Computed values

vanadium cobalt arsenide (VCoAs), thin (110)-oriented layer, thickness ≈ 8 Å, indices referred to the ordered cell, Ru substituted for the outermost Co | DFT-PBEsol | work function: 4.59 eV
calcium iridium gallium silicide (Ca2Ir2GaSi) in P4mm, neutral Si on the Ga site (Si_Ga), calculated in a cell of 24 atoms | hybrid DFT (HSE06) | density of states within about 0.4 eV of the Fermi level: 0.344 states/eV per atom
intermetallic Pt4AuZn3 in Fmmm | DFT-PBEsol (remark: doubtful: it relaxed to a cell whose proportions differ from the given one's by over 8%) | volume: 14.5 Å³ per atom
Ag8Zn2Ga, (001) film, about 12 Å thick (on the ordered crystal's own axes) | hybrid DFT (HSE06) | work function: 4.05 eV